compound  symmetry  case  functional  density of states within about 0.4 eV of the Fermi level [states/eV per atom]
Ir$_2$Ni  Pnma  neutral Ni vacancy (VNi), supercell of 24 atoms  HSE06  0.896